First-principles data

When rhombohedral ordered Mg0.5Zn0.5O (R-3m, no. 166) (+0.8% uniaxial strain along [0001]) is calculated with r2SCAN meta-GGA, the E_strained − E_unstrained is 0.561 meV/atom and the σ_uniaxial (tensile > 0) is 2.431 GPa.